First-principles data

Crystal	Space group	System	Functional	Remark	Result
Si	Fd-3m	Se on Si's site at the coherent twin boundary on (111), charge 0, relative to its site in the bulk	HSE06 on r2SCAN geometries (VASP)	not checked against measurements	E_seg (hexagonal stacking, 1.2 Å from the fault midplane) 0.027 eV; site energy at 2.0 Å from the fault center (cubic stacking) -0.146 eV
GaSb	F-43m	Y on Ga's site at the antiphase boundary on (110), charge 0, relative to its site in the bulk	HSE06 on r2SCAN geometries (VASP)	not checked against measurements	relative energy of the site adjacent to 1 Ga and 3 Sb atoms at a distance of 1.0 Å from the middle of the fault 0.612 eV; segregation energy at a site with 4 antimony neighbours, 3.3 Å from the fault centre -0.054 eV